Calculated properties

When an O atom (in a molecule with no bond to the surface; bonded to 2 H; accepting 2 H bonds from O, donating an H bond to O) of intact adsorbed H2O on α-cristobalite SiO₂(101) surface with 4.9 single silanol groups per nm² (surface coverage 0.61 nm⁻²) is calculated with HSE06 ΔSCF on r²SCAN+rVV10 geometries (remark: its lab check passed, but had no case like this), the E_B(O 1s) (adsorbate-free surface E_vac = 0, calibrated to one experimental line) is 539.79 eV and the ΔE_B(O 1s) relative to the substrate line is 1.84 eV.